Simulation summary

Task: estimate the r2SCAN+rVV10 result for amorphous Hf75Zr19Si6 oxynitride with 46% N (remark: a learned potential made the glass).
Answer: dens. 8.855 g/cm3, modulus of elasticity in tension 154 GPa, average cation coordination number 5.89, average distance between bonded atoms 2.125 Å and formation energy per atom -2.70 eV per atom

Q: What does r²SCAN give for melt-quenched amorphous Co-Si-Ta (16 at.% Si and 10 at.% Ta, balance Co) (remark: a learned potential made the glass)?
A: The dens. is 9.469 g/cm3, the ⟨CN⟩ is 12.4, the average distance between bonded atoms is 2.545 Å and the formation energy per atom is -0.0767 eV per atom.

Q: What does r2SCAN with HSE06's shift give for glassy Si-Ba-O (cation ratio Si:Ba = 94:6) (remark: a learned potential made the glass)?
A: The calculated Tauc gap is 7.07 eV and the real part of the refractive index at 633 nm is 1.504.

Q: What does r2SCAN+rVV10 give for glassy Se-Si-Ag (25 at.% Si and 5 at.% Ag, balance Se) (remark: a learned potential made the glass)?
A: The dens. is 3.925 g/cm3, the modulus of elasticity in tension is 18.9 GPa, the ⟨CN⟩ is 2.73, the average distance between bonded atoms is 2.363 Å and the formation energy per atom is -0.270 eV per atom.

Q: What does r²SCAN give for glassy S-As-Se (37 at.% As and 24 at.% Se, balance S) (remark: a learned potential made the glass)?
A: The total dielectric constant (electronic + ionic) is 10.4.

Task: estimate the r²SCAN result for amorphous Al55Si45 oxynitride with 11% N (remark: a learned potential made the glass).
Answer: formation energy per atom -2.777 eV per atom

Q: What does r²SCAN give for glassy S-Sb (37 at.% Sb, balance S) (remark: a learned potential made the glass)?
A: The total dielectric constant (electronic + ionic) is 18.0.

Q: What does r²SCAN give for glassy hafnium lanthanum silicon aluminum oxide (Hf0.32La0.3Si0.22Al0.16O1.77) (remark: a learned potential made the glass)?
A: The total dielectric constant (electronic + ionic) is 14.7.

Q: What does r2SCAN+rVV10 give for amorphous As24Ge21Te55 (remark: a learned potential made the glass)?
A: The dens. is 5.323 g/cm3, the modulus of elasticity in tension is 22.8 GPa, the ⟨CN⟩ is 2.67, the average distance between bonded atoms is 2.623 Å and the formation energy per atom is 0.0719 eV per atom.

Q: What does r2SCAN with HSE06's shift give for glassy SiON (38 at.% Si, 34.1 at.% O and 27.9 at.% N) (remark: a learned potential made the glass)?
A: The calculated Tauc gap is 4.97 eV and the real part of the refractive index at 633 nm is 1.708.

Task: estimate the r²SCAN result for glassy hafnium aluminum zirconium oxide (Hf0.52Al0.39Zr0.09O1.805) (remark: a learned potential made the glass).
Answer: total dielectric constant (electronic + ionic) 15.9

Q: What does r2SCAN with HSE06's shift give for glassy yttrium hafnium oxide (Y0.54Hf0.46O1.73) (remark: a learned potential made the glass)?
A: The calculated Tauc gap is 5.48 eV and the real part of the refractive index at 633 nm is 2.022.

Task: estimate the r2SCAN+rVV10 result for glassy C:H (40 at.% H, 2.467 g/cm3) (remark: a learned potential made the glass).
Answer: modulus of elasticity in tension 378 GPa, ⟨CN⟩ 3.72, average distance between bonded atoms 1.498 Å, formation energy per atom 0.250 eV per atom and hydrostatic stress (compression positive) 27 GPa

Q: What does r2SCAN with HSE06's shift give for glassy Ge-Se-As (31 at.% Se and 29 at.% As, balance Ge) (remark: a learned potential made the glass)?
A: The real part of the refractive index at 1550 nm is 4.016.

Q: What does r2SCAN with HSE06's shift give for glassy IGZO (Zn:In:Ga = 45:39:16) (remark: a learned potential made the glass)?
A: The real part of the refractive index at 633 nm is 2.090.

Q: What does r2SCAN+rVV10 give for amorphous Ge5Te85Se10 (remark: a learned potential made the glass)?
A: The dens. is 5.582 g/cm3, the modulus of elasticity in tension is 18.4 GPa, the ⟨CN⟩ is 2.34 and the formation energy per atom is 0.0993 eV per atom.

Task: estimate the r2SCAN with HSE06's shift result for amorphous Si65Al30B5 oxynitride with 44% N (remark: a learned potential made the glass).
Answer: calculated Tauc gap 5.28 eV and real part of the refractive index at 633 nm 1.776

Task: estimate the r2SCAN with HSE06's shift result for amorphous Ge30Sb13As12Te45 (remark: a learned potential made the glass; this method failed a lab check: Tauc gap, between like materials).
Answer: calculated Tauc gap 0.468 eV

Q: What does r²SCAN give for amorphous Ta59Ba28Ge13 oxide (remark: a learned potential made the glass)?
A: The total dielectric constant (electronic + ionic) is 15.4.

Q: What does r²SCAN give for glassy SiAlON (25.7 at.% Si, 13.2 at.% Al, 40.9 at.% O and 20.2 at.% N) (remark: a learned potential made the glass)?
A: The total dielectric constant (electronic + ionic) is 6.90.

Q: What does r2SCAN with HSE06's shift give for glassy hafnium aluminum barium oxide (Hf0.55Al0.26Ba0.19O1.68) (remark: a learned potential made the glass)?
A: The calculated Tauc gap is 5.59 eV and the real part of the refractive index at 633 nm is 1.927.

Q: What does r²SCAN give for glassy tin magnesium indium gallium oxide (Sn0.37Mg0.26In0.23Ga0.14O1.555) (remark: a learned potential made the glass)?
A: The total dielectric constant (electronic + ionic) is 13.5.

Task: estimate the r2SCAN+rVV10 result for a-Sn0.53Al0.31Ga0.16O1.77 (remark: a learned potential made the glass).
Answer: dens. 5.599 g/cm3, modulus of elasticity in tension 147 GPa, average cation coordination number 5.40, average distance between bonded atoms 1.983 Å and formation energy per atom -2.19 eV per atom

Q: What does r2SCAN+rVV10 give for amorphous In45Sn35Zn20 oxide (remark: a learned potential made the glass)?
A: The dens. is 6.587 g/cm3, the modulus of elasticity in tension is 114 GPa, the average cation coordination number is 5.49, the average distance between bonded atoms is 2.101 Å and the formation energy per atom is -1.74 eV per atom.